First-principles data

PbSi4C5 (R3m), -3.6% biaxial strain in the (0001) plane | PET-OMat-S (machine-learned potential) (remark: without LO-TO splitting) | highest zone-center phonon frequency: 918 cm-1